First-principles data

We ran HSE06 on a Nb_Ti center (site 2 of 2) in Ti3GaO (#63) (1 of 18 replaced) and found that its density of states within about 0.4 eV of the Fermi level is 0.426 states/eV per atom.

When Hf substituting for Zr in ZrCuGe (Pnma) (1 in 8) is calculated with vdW-DF2, the density of states within about 0.4 eV of the Fermi level is 0.442 states/eV per atom.

When a Ga_Zn center in Zr3Pd3Zn2Al (#8) (1 of 12 replaced) is calculated with BEEF-vdW, the density of states within about 0.4 eV of the Fermi level is 0.704 states/eV per atom.

We ran r2SCAN+SOC on a v_Au^{0} center in Ba4Rh2AuZn (#187) (32 atoms/cell) and found that its density of states within about 0.4 eV of the Fermi level is 0.707 states/eV per atom.

When Ni substituting for Al (next to 9 Al and 3 Mo) in MoAl5 (R-3c) (1 in 40) is calculated with HSE06, the density of states within about 0.4 eV of the Fermi level is 0.147 states/eV per atom.

When a v_W^{0} center (site 1 of 3) in ordered TaW2.5Mo0.5 (#55) (32 atoms/cell) is calculated with PBEsol, the density of states within about 0.4 eV of the Fermi level is 0.544 states/eV per atom.

When Mo3Al8 (#12) is calculated with LDA, the density of states within about 0.4 eV of the Fermi level is 0.208 states/eV per atom.

When a Be_Sn center (site 1 of 2) in iron distannide (#69) (1 of 24 replaced) is calculated with r²SCAN, the density of states within about 0.4 eV of the Fermi level is 0.411 states/eV per atom, the spin polarisation near the Fermi level is -0.11 %, the net spin moment of the cell is 0.279 μB and the largest spin moment on one atom is 2.533 μB.

When an Ag_Pb center (site 1 of 2) in Pb2ZrNbO6 (#160) (1 of 8 replaced) is calculated with optB88-vdW, the density of states within about 0.4 eV of the Fermi level is 0.287 states/eV per atom.

We ran r²SCAN on a Na_Cr center in TiCr2 (#227) (1 of 16 replaced) and found that its density of states within about 0.4 eV of the Fermi level is 0.881 states/eV per atom.

We ran r²SCAN on Ru4Cu3Al7 (#123) and found that its density of states within about 0.4 eV of the Fermi level is 0.322 states/eV per atom.

When Nb substituting for Ta in Ta4FeP (P4/mcc) (1 in 16) is calculated with HSE06, the density of states within about 0.4 eV of the Fermi level is 0.531 states/eV per atom.

When Ag3BiSe4 (#31) is calculated with r²SCAN, the density of states within about 0.4 eV of the Fermi level is 0.510 states/eV per atom.

When a B_C center (next to 3 Hf and 3 Ta) in V2HfTa2C5 (#160) (1 of 20 replaced) is calculated with LDA, the density of states within about 0.4 eV of the Fermi level is 0.368 states/eV per atom.

We ran HSE06 on a C_N center (site 1 of 2) in Sc2Hf3NbN6 (#12) (1 of 18 replaced) and found that its density of states within about 0.4 eV of the Fermi level is 0.189 states/eV per atom.

We ran r²SCAN on Mg3GaSn4 (#47) and found that its density of states within about 0.4 eV of the Fermi level is 0.415 states/eV per atom.